[r²SCAN] NbPt9Cu2 (P4/mmm, no. 123): optical dielectric constant (real part, 633 nm) = -13, ε2 at 633 nm = 39
[r²SCAN] Nd2Ni2In (P4/mbm): ε″ (interband, 3 eV) = 12, ε″ (interband, 5 eV) = 6.6
[r²SCAN] ZrVMn (Amm2): magnetization M = 0.0 μB/atom
[HSE06] Li3Tl2RhO6 (C2/m, no. 12): theoretical VBM–CBM gap = 1.7 eV
[r²SCAN] Ba2Pd4ZnSn3 (P-4m2): Ba 5d PDOS at EF (states/eV/Ba atom) = 0.60, Pd 4d PDOS at EF (states/eV/Pd atom) = 0.25, Zn 3d PDOS at EF (states/eV/Zn atom) = 0.007, Sn 5s PDOS at EF (states/eV/Sn atom) = 0.041, Sn 5p PDOS at EF (states/eV/Sn atom) = 0.80
[r²SCAN+rVV10] La2YMgN (P4/mmm, no. 123): absolute value of the nuclear quadrupole coupling constant of nitrogen = 0.190 MHz, highest nuclear quadrupole resonance frequency of nitrogen = 0.142 MHz
[r²SCAN] MnIr2Pt (P4/mmm, no. 123): formation enthalpy = -0.3 eV atom⁻¹
[r²SCAN] NiPt5 (Cmmm, no. 65): normalized volume derivative of the magnetic moment, (V/M)(dM/dV) = 1.02, bulk modulus under hydrostatic loading = 235 GPa
[r²SCAN] Sr11Re4O24 (I41/a): μ0M = 0.042 T
[HSE06] NaNi2AtO6 (R3, no. 146): theoretical minimum direct band gap = 1.71 eV, theoretical Eg (with SOC) = 1.60 eV
[r²SCAN+U] Li4CrGeO6 (C2): mean atomic volume = 8 Å³/atom
[r²SCAN] Pd3In7 (Im-3m, no. 229): ε″ (interband, 3 eV) = 11, ε″ (interband, 5 eV) = 5.1
[r²SCAN+U] NiAl2O4 (P4122): largest sphere-integrated spin magnetic moment = 1.68 μ_B, energy of the lowest competing magnetic order relative to the lowest altermagnetic order = -5.7 meV per magnetic atom
[r²SCAN+U] Ba2FeO4 (P21/c, no. 14): B/G = 2.15, P-wave velocity VP = 4.39 km s⁻¹, shear-wave speed cs = 2.35 km s⁻¹, average sound velocity = 2.62 km s⁻¹, θD = 304 K, minimum lattice thermal conductivity κ_min = 0.76 W/m·K
[r²SCAN] Cu4Al3 (R-3, no. 148): resistivity–mean free path product along the worst axis = 16.4 ×10⁻¹⁶ Ω m²
[r²SCAN] Pt3Zn2 (P4/mmm, no. 123): ε″ (interband, 0.5 eV) = 72, ε″ (interband, 0.75 eV) = 61, ε″ (interband, 1 eV) = 28, ε″ (interband, 1.25 eV) = 20, ε″ (interband, 1.5 eV) = 17, ε″ (interband, 2 eV) = 17
[r²SCAN] Pd2Au6Al (C2/m, no. 12): reflectivity at 450 nm = 49 %, reflectivity at 550 nm = 56 %, reflectivity at 633 nm = 65 %, reflectivity at 650 nm = 67 %
[r²SCAN+U] CaPd3V4O12 (R-3, no. 148): mean Bader basin volume V_Bader of Ca = 10.7 Å3, mean Bader basin volume V_Bader of Pd = 13.6 Å3, mean Bader basin volume V_Bader of V = 6.9 Å3, mean Bader basin volume V_Bader of O = 10.4 Å3
[r²SCAN+rVV10] Tl2PdCl4 (P4/mmm, no. 123): C11 = 33.5 GPa, C12 = 7.6 GPa, C13 = 16.2 GPa, C33 = 29.3 GPa, C44 = 10.5 GPa, C66 = 8.4 GPa
[r²SCAN] La2Ir5Si4 (Fmmm, no. 69): mean atomic volume = 18 Å³/atom
[r²SCAN] Er2Te4SO14 (P-1, no. 2): VB1–VB2 splitting = 0.01 eV
[r²SCAN] LaCuPb (P63/mmc, no. 194): g(EF) = 0.16 per eV per atom
[r²SCAN] La8Co3Pd2 (C2/m, no. 12): formation enthalpy = -0.2 eV atom⁻¹
[r²SCAN] silver(I) metaphosphate (Pnma, no. 62): m*h,b = 0.90 m₀, hole mass parallel to the c-axis = 2.4 m₀, mh* (∥ a) = 4.0 m₀